crystal	system	functional	remark	¹⁷O quadrupolar coupling constant C_Q [MHz]
amorphous ternary oxide containing indium and gallium in a mole ratio of 1 to 5	O atom (bonded to 2 In and 1 Ga at 1.88 to 2.09 Å), pristine, quenched model 7	HSE06 on r2SCAN geometries	such values missed their lab check; a learned potential made the glass	6.17
amorphous ternary oxide containing indium and zinc in a mole ratio of 1 to 5	O atom (bonded to 4 Zn; 2.90 Å from the defect) at an O vacancy (charge 0; the missing O was bonded to 1 In and 3 Zn; nearest metals Zn at 1.7 Å, Zn at 1.9 Å, Zn at 2.0 Å, In at 2.6 Å and Zn at 3.1 Å)	HSE06 on r2SCAN geometries	such values missed their lab check; a learned potential made the glass; it may ionize in a larger cell	2.96